Within DFT-HSE06, the Zrᵢ⁰ defect in cubic ZrScBa₂O₆ (Fm-3m, no. 225) (30-atom cell, from the pure elements) (remark: doubtful: it includes the strain energy of another functional's geometry) is found to have a defect formation enthalpy ΔHf of -6.27 eV.
Within PET-OMAD-S (machine-learned potential), the Vac_{Cu}⁰ defect in orthorhombic Sn₂CuPd₅ (Pbam, no. 55) (32-atom cell, from the pure elements) is found to have a defect formation enthalpy ΔHf of 0.74 eV.
The Vac_{Se}⁰ defect (site 1 of 3) in monoclinic Nb₂PdSe₆ (C2/m, no. 12) (45-atom cell, from the pure elements) was studied in rVV10, where its defect formation enthalpy ΔHf equals 2.28 eV.
Within DFT-r2SCAN, the Hᵢ⁰ defect in trigonal ZrHf₅C₆ (P-3m1, no. 164) (36-atom cell, from the pure elements) is found to have a defect formation enthalpy ΔHf of 0.70 eV.
Within PET-OMAD-S+D3(BJ) (machine-learned potential), a neutral As vacancy (site 1 of 2) in Ga8P3As3Sb2 (Amm2) (32-atom cell, from the pure elements) is found to have a defect formation enthalpy ΔHf of 2.50 eV.
The Seᵢ⁰ defect in triclinic SnLa₆P₂Se₃ (P-1, no. 2) (36-atom cell, from the pure elements) was studied in DFT-HSE06 (remark: doubtful: it includes the strain energy of another functional's geometry), where its defect formation enthalpy ΔHf equals 0.02 eV.
The Vac_{Ti}⁰ defect (site 2 of 2) in tetragonal Pd₁₂Ti₃Y (P4/mmm, no. 123) (32-atom cell, from the pure elements) was studied in PET-OMat-S (machine-learned potential), where its defect formation enthalpy ΔHf equals 3.59 eV.
The Te_{Se}⁰ defect (site 1 of 2) in tetragonal Zn₆S₂Se₃Te (P-4m2, no. 115) (24-atom cell, from the pure elements) was studied in DFT-r2SCAN, where its defect formation enthalpy ΔHf equals 0.76 eV.
The Vac_{Ca}⁰ defect in monoclinic AuPdCa (C2/m, no. 12) (36-atom cell, from the pure elements) was studied in r²SCAN+D3(BJ) (remark: doubtful: it includes the strain energy of another functional's geometry), where its defect formation enthalpy ΔHf equals 1.78 eV.
The Vac_{Cu}⁰ defect in chalcocyanite (CuSO₄) (48-atom cell, from the pure elements) was studied in DFT-PBEsol (remark: not the ground state; doubtful), where its defect formation enthalpy ΔHf equals 2.48 eV.
The Sn_{Si}⁰ defect (4-fold site) in rhombohedral Sn₃GeSi₂N₈ (R3m, no. 160) (28-atom cell, from the pure elements) was studied in r²SCAN+rVV10, where its defect formation enthalpy ΔHf equals 2.16 eV.
The Vac_{Fe}⁰ defect (site 3 of 3) in rhombohedral Fe₃Sc (R-3m, no. 166) (36-atom cell, Fe-rich) was studied in DFT-r2SCAN (remark: doubtful), where its defect formation enthalpy ΔHf equals 2.07 eV.
The Vac_{S}⁰ defect in monoclinic Pt₃S₄Te₂ (C2/m, no. 12) (27-atom cell, from the pure elements) was studied in optB88-vdW, where its defect formation enthalpy ΔHf equals 2.28 eV.
The Ni_{Ir}⁰ defect in orthorhombic IrNiCuS₄ (Imma, no. 74) (28-atom cell, from the pure elements) was studied in DFT-r2SCAN (remark: doubtful: it includes the strain energy of another functional's geometry), where its defect formation enthalpy ΔHf equals 0.20 eV.
A neutral O vacancy (next to 5 Li and 1 Ta) in Li3TaO4 (C2/m) (48-atom cell, from the pure elements) was studied in DFT-PBEsol (remark: doubtful), where its defect formation enthalpy ΔHf equals 5.73 eV.
Within PET-OMAD-S (machine-learned potential), the Mo_{Zn}⁰ defect in tetragonal ZnRh₂Mo (P4/mmm, no. 123) (32-atom cell, from the pure elements) is found to have a defect formation enthalpy ΔHf of 1.13 eV.
The Srᵢ⁰ defect in monoclinic NbAlSrO₅ (C2/c, no. 15) (32-atom cell, from the pure elements) was studied in DFT-r2SCAN, where its defect formation enthalpy ΔHf equals 1.09 eV.
A neutral Sc vacancy (site 1 of 6) in MgSc3N (P1) (30-atom cell, from the pure elements) was studied in DFT-r2SCAN, where its defect formation enthalpy ΔHf equals 3.00 eV.
The In_{Si}⁰ defect in tetragonal In₂CdSiAs₄ (I-42m, no. 121) (32-atom cell, from the pure elements) was studied in DFT-PBEsol, where its defect formation enthalpy ΔHf equals 0.60 eV.
Within DFT-r2SCAN, the Vac_{P}⁰ defect in hexagonal Cu₂Ca₂PAs (P-6m2, no. 187) (24-atom cell, from the pure elements) is found to have a defect formation enthalpy ΔHf of 4.18 eV.
Within DFT-r2SCAN, the Co_{Al}⁰ defect (next to 2 Al, 5 Co and 3 Cu) in monoclinic Al₃Cu₂Co₂ (Cm, no. 8) (35-atom cell, from the pure elements) is found to have a defect formation enthalpy ΔHf of 0.46 eV.
The Vac_{Ti}⁰ defect in cubic TaTi₃N (Pm-3m, no. 221) (40-atom cell, from the pure elements) was studied in WC (remark: doubtful: it includes the strain energy of another functional's geometry), where its defect formation enthalpy ΔHf equals 4.48 eV.
Within DFT-r2SCAN, a neutral O interstitial in Ca2Zn2In (P4/mbm) (30-atom cell, from the pure elements) (remark: doubtful: a label or description may not fit the structure that was computed) is found to have a defect formation enthalpy ΔHf of -3.71 eV.
Within PET-OMAD-S+D3(BJ) (machine-learned potential), the Vac_{Se}⁰ defect (site 4 of 6) in triclinic BiSb₅Se₆Te₃ (P1, no. 1) (30-atom cell, from the pure elements) is found to have a defect formation enthalpy ΔHf of 1.31 eV.
A neutral Ga vacancy (5-fold site) in Ca2Ir4Ga3Sn (P-4m2) (30-atom cell, from the pure elements) was studied in DFT-PBEsol, where its defect formation enthalpy ΔHf equals 2.87 eV.
Within PET-MAD-S 1.6 (machine-learned potential), the Ti_{Hf}⁰ defect (site 3 of 3) in monoclinic TiHf₅N₆ (P2/m, no. 10) (24-atom cell, from the pure elements) is found to have a defect formation enthalpy ΔHf of -0.09 eV.
The Vac_{Ni}⁰ defect (next to 4 Ga and 8 Ni) in tetragonal GaCu₂Ni₅ (I4/mmm, no. 139) (32-atom cell, from the pure elements) was studied in N12 (remark: doubtful: it includes the strain energy of another functional's geometry), where its defect formation enthalpy ΔHf equals 1.46 eV.
Within r²SCAN+rVV10, a neutral Al interstitial in CoAl2 (P4/mmm) (24-atom cell, Al-rich) is found to have a defect formation enthalpy ΔHf of 1.18 eV.
The Vac_{Zr}⁰ defect (site 1 of 2) in triclinic ZnZr₈N₄ (P-1, no. 2) (26-atom cell, from the pure elements) was studied in SevenNet-0 (machine-learned potential), where its defect formation enthalpy ΔHf equals 2.53 eV.
Within MACE-MPA-0 (machine-learned potential), the Vac_{Gd}⁰ defect (site 2 of 2) in monoclinic ZnGd₂O₄ (C2/m, no. 12) (28-atom cell, from the pure elements) is found to have a defect formation enthalpy ΔHf of 12.02 eV.
Within DFT-r2SCAN, the Si_{C}⁰ defect in hexagonal Nb₄C₂SiSn (P-6m2, no. 187) (32-atom cell, from the pure elements) is found to have a defect formation enthalpy ΔHf of 2.54 eV.
Within DFT-HSE06, a neutral Rh vacancy (next to 8 Rh and 4 V) in VRh6Ga (P4/mmm) (32-atom cell, from the pure elements) (remark: doubtful: it includes the strain energy of another functional's geometry) is found to have a defect formation enthalpy ΔHf of 2.72 eV.